First-principles data

orthorhombic ZrSnTe4 (Cmc2_1) by r2SCAN+D3(BJ) => electron effective mass 0.37 m₀
Bi2CN2O2 (P-3m1) by PBEsol+SOC => electron effective mass 1.23 m₀
tetragonal GeS2 (I-42d), +2% (100) biaxial strain by LDA => electron effective mass 0.73 m₀
tetragonal Na2SiMoN4 (I-4), +3% (001) biaxial strain by PBEsol => electron effective mass 1.14 m₀
beta-SnS (Cmcm), +2% biaxial strain in the (010) plane by optB88-vdW (remark: doubtful) => electron effective mass 0.15 m₀; vs expt.: unstrained SnS (Pnma): electron mass = 0.45 m_e (density-of-states, approximate)
tetragonal AgAlSiTe4 (I-4), uniaxial strain ε = +1.6% along [001] by LDA => electron effective mass 0.50 m₀
trigonal Sc2CdGeO5 (P3m1) by rev-vdW-DF2 => electron effective mass 0.56 m₀
triclinic C4H5BrClN3 (P-1), +4.5% (001) biaxial strain by rVV10 (remark: doubtful) => electron effective mass 3.35 m₀
trigonal Pb2SnS2Te (P3m1) by r²SCAN => electron effective mass 0.15 m₀
monoclinic C5H8F4N2O (C2/c), +0.75% (001) biaxial strain by r2SCAN+rVV10 (remark: doubtful) => electron effective mass 2.72 m₀
monoclinic Pb5ZnSe6 (C2/m), uniaxial strain ε = +2% along [001] by r²SCAN => electron effective mass 0.19 m₀
tetragonal InBiSb2O8 (I-4) by mBJ => electron effective mass 1.51 m₀
orthorhombic CAuClSe (Cmcm), -1.5% (010) biaxial strain, out-of-plane dimension fixed by LDA => electron effective mass 0.94 m₀
CsCl-type CsBr (Pm-3m) by MS0 => electron effective mass 0.34 m₀
elpasolite Cs2NaYbCl6, -2.4% (001) biaxial strain by TASK => electron effective mass 1.42 m₀
monoclinic Ca3MgO12 (C2) by mBJ => electron effective mass 2.33 m₀
triclinic C7H7BrN2S (P-1), under 2 GPa pressure by rVV10 (remark: doubtful) => electron effective mass 2.37 m₀
orthorhombic YInMn2O7 (Imma) by r²SCAN => electron effective mass 1.37 m₀
cubic Cs2SiF6 (Fm-3m) by PBEsol => electron effective mass 0.50 m₀
rhombohedral GaAl3P3Bi (R3m) by PBEsol (remark: doubtful: the gap is so narrow that the bands may be inverted) => electron effective mass 0.28 m₀
rhombohedral CaIn2S4 (R3m) by LDA => electron effective mass 0.22 m₀
rhombohedral CsTaBr6 (R-3) by r²SCAN => electron effective mass 1.09 m₀
tetragonal Cd2GeSiN4 (I-42m) by mBJ => electron effective mass 0.24 m₀
monoclinic MgMnMo2O8 (P2), -0.5% (010) biaxial strain by r²SCAN => electron effective mass 1.38 m₀